DFT results

Task: estimate the r²SCAN result for SnSc₃O in P4/mbm, #127.
Answer: mean interband ε2 from 800 to 2500 nm 30